Simulation summary

compound  symmetry  system  method  longest distance from Zr to its first shell of neighbours [Å]  strain normal to the (001) plane [%]
monoclinic Rb2ZrCl2I4  #12  ε_biax = +0.5% in the (001) plane  HSE06  2.435  -0.553